Simulation summary

Task: estimate the HSE06 hybrid DFT result for the (100) tetragonal MgLaSn surface (space group P4/nmm) (thickness t = 18.4 Å).
Answer: calculated electronic band gap 0.00 eV

Q: What does B1WC give for trigonal CsNa<sub>5</sub>Bi<sub>2</sub> (space group P3m1)?
A: The calculated electronic band gap is 0.29 eV.

Task: estimate the HISS result for a (110) film of Zr3Te (about 10 Å thick, with Se for the outermost Te).
Answer: calculated electronic band gap 0.00 eV

Q: What does PBEsol+DMFT give for the (001) cubic manganese diantimonide surface (space group Pa-3) (thickness t = 9.7 Å)?
A: The calculated electronic band gap is 0.00 eV.

Q: What does HSE06 hybrid DFT give for Ga6AsN5 (space group P31m)?
A: The calculated electronic band gap is 2.11 eV.

Task: estimate the HISS result for the (001) tetragonal CaCo<sub>4</sub>As<sub>2</sub> surface (space group P4<sub>2</sub>/mnm) (thickness t = 9.0 Å).
Answer: calculated electronic band gap 0.00 eV

Q: What does r2SCAN meta-GGA give for the (110) surface of Fr2NaAsBr6 (space group Fm-3m) (15.6 Å film)?
A: The calculated electronic band gap is 2.84 eV.

Experiment gives SnO2 (P42/mnm) a band gap of 3.5 eV (n-type electrode).
Q: What does DFT-LDA give for rutile SnO2 (space group P42/mnm)?
A: The calculated electronic band gap is 0.78 eV.